DFT results

Crystal	Symmetry	Method	Result	experimental value
ordered InP0.5As0.5	R-3m	GFN1-xTB (tight binding)	elastic constant C44 95.92 GPa; Poisson's ratio (Hill average) 0.316; longitudinal speed of sound in a polycrystal 4.591 km/s; transverse speed of sound in a polycrystal 2.381 km/s; elastic Debye temperature 294.3 K	-
WMo2Pt	P4/mmm	EAM (force field)	elastic constant C44 54.45 GPa; Poisson's ratio (Hill average) 0.399; longitudinal speed of sound in a polycrystal 3.673 km/s; transverse speed of sound in a polycrystal 1.504 km/s; elastic Debye temperature 198.1 K	-
BN	F-43m	PBEsol	elastic constant C44 456.2 GPa; Poisson's ratio (Hill average) 0.123; Vickers hardness (empirical estimate) 58.62 GPa; longitudinal speed of sound in a polycrystal 16.04 km/s; transverse speed of sound in a polycrystal 10.52 km/s; elastic Debye temperature 1901 K	C44 480 GPa (cubic), Poisson's ratio 0.15 (cubic), Knoop hardness 5000 kgf/mm² (cubic, approximate), longitudinal speed of sound 16000 m/s (zinc blende, orientational average, inelastic X-ray scattering), transverse speed of sound 11200 m/s (zinc blende, orientational average, inelastic X-ray scattering), Debye temperature 1700 K (zincblende, derived from infrared spectrum, infrared spectroscopy)
L12 ZrIr3	Pm-3m	r2SCAN	elastic constant C44 213.7 GPa; Drude plasma energy (mean over directions) 6.309 eV; resistivity times mean free path, ρλ (mean over directions) 8.380 10⁻¹⁶ Ω m²; Poisson's ratio (Hill average) 0.261; longitudinal speed of sound in a polycrystal 5.335 km/s; transverse speed of sound in a polycrystal 3.036 km/s	-